Computed values

compound	system	theory	shortest bond from adsorbate Rh to surface Al [Å]	shortest bond from adsorbate Rh to surface Rh [Å]
atomic Rh adsorbed on Al/Rh-terminated RhAl(110) precovered with 4.0 Al(CH3) per nm²	1.01 nm² surface supercell	rev-vdW-DF2	2.42	2.85